Computed values

Formula, Space group, System, Method, Remark, Result, measured
CaGaGeH, P3m1, "biaxial ε_∥ = +1%, (0001) plane", DFT-PBE, doubtful, orientationally averaged effective hole mass (harmonic average) 0.283 m₀, -
BaHgGeSe4, Ama2, applied [001]–[010] shear of +1.8%, DFT-PBEsol, -, orientationally averaged effective hole mass (harmonic average) 0.743 m₀, -
Zn2TeSe, P3m1, -, PW91, -, orientationally averaged effective hole mass (harmonic average) 0.219 m₀, -
3C-SiC, -, applied [001]–[110] shear of +1.2%, DFT-r2SCAN, -, orientationally averaged effective hole mass (harmonic average) 0.501 m₀; energy relative to the unstrained structure 1.212 meV per atom; shearing stress 3.134 GPa, "unstrained SiC (3C, F-43m): hole mass = 0.45 m_e"
Na2TaNbO6, R-3, -3% strain applied along the [0001] axis, DFT-PBE, doubtful, orientationally averaged effective hole mass (harmonic average) 3.233 m₀, -
GaBP2, P-4m2, -, WC, doubtful: the gap is so narrow that the bands may be inverted, orientationally averaged effective hole mass (harmonic average) 0.234 m₀, -
MgZnSe2, R-3m, +1% strain applied along the [0001] axis, WC, doubtful: the gap is so narrow that the bands may be inverted, orientationally averaged effective hole mass (harmonic average) 0.583 m₀, -
HfTiO4, Pmmm, +1.5% uniaxial strain along [010], rSCAN, -, orientationally averaged effective hole mass (harmonic average) 2.306 m₀; energy relative to the unstrained structure 3.153 meV per atom; uniaxial stress σ (positive in tension) 6.181 GPa, -
Sr2HfTiO6, I4/m, "biaxial ε_∥ = +3.6%, (001) plane", GLLB-SC, doubtful, orientationally averaged effective hole mass (harmonic average) 1.903 m₀, -
AgGaSeTe, Cc, "biaxial ε_∥ = +1.2%, (001) plane", DFT-PBEsol, doubtful: the gap is so narrow that the bands may be inverted, orientationally averaged effective hole mass (harmonic average) 0.068 m₀, -
LiNbO3, C2/m, -1.6% strain applied along the [100] axis, DFT-PBE, -, orientationally averaged effective hole mass (harmonic average) 1.442 m₀, -
Cu2InAlO4, P-3m1, "biaxial ε_∥ = +1.6%, (0001) plane", DFT-PBE, doubtful, orientationally averaged effective hole mass (harmonic average) 3.080 m₀, -
Al3PAs2, Imm2, "-1.5% uniaxial strain along [010], other dimensions held", PBE+D3, -, orientationally averaged effective hole mass (harmonic average) 0.277 m₀, -
orthorhombic ZnSiN2, Pna2_1, -3% strain applied along the [010] axis, DFT-PBEsol, -, orientationally averaged effective hole mass (harmonic average) 1.026 m₀; energy relative to the unstrained structure 8.871 meV per atom; uniaxial stress σ (positive in tension) -9.135 GPa, -
Ge4SSe2Te, Pm, "+2% biaxial strain parallel to (001), zero out-of-plane strain", r2SCAN+rVV10, -, orientationally averaged effective hole mass (harmonic average) 0.463 m₀, -
Ga2Al2PAs3, P-4m2, "biaxial ε_∥ = +0.5%, (001) plane", DFT-r2SCAN, -, orientationally averaged effective hole mass (harmonic average) 0.221 m₀; energy relative to the unstrained structure 0.469 meV per atom; direction-averaged in-plane stress σ_ip (positive for tension) 0.649 GPa, -
TiO2-II, Pbcn, -, DFT-PBE, -, orientationally averaged effective hole mass (harmonic average) 1.528 m₀, "TiO2 (anatase, I41/amd): hole mass = 0.8 m_e (298 K)"
GeSi5, P3m1, -2% strain applied along the [0001] axis, DFT-PBE, -, orientationally averaged effective hole mass (harmonic average) 0.211 m₀; energy relative to the unstrained structure 4.583 meV per atom; uniaxial stress σ (positive in tension) -3.486 GPa, -
Sc4C2TeSe, R3m, -, r2SCAN+D3(BJ), -, orientationally averaged effective hole mass (harmonic average) 0.850 m₀, -
KScO2, I4_1/amd, -, LDA (VWN), doubtful, orientationally averaged effective hole mass (harmonic average) 2.029 m₀, -
In2Sc5AlN8, P3m1, -, DFT-PBE, -, orientationally averaged effective hole mass (harmonic average) 0.966 m₀, -
rutile-type CaBr2, P4_2/mnm, at p = 3 GPa, DFT-PBE, -, orientationally averaged effective hole mass (harmonic average) 1.536 m₀, -
SnSi2O6, C222, -, DFT-PBE, doubtful, orientationally averaged effective hole mass (harmonic average) 2.026 m₀, -
MgZn4S5, R3m, -, r2SCAN+D3(BJ), -, orientationally averaged effective hole mass (harmonic average) 0.501 m₀, -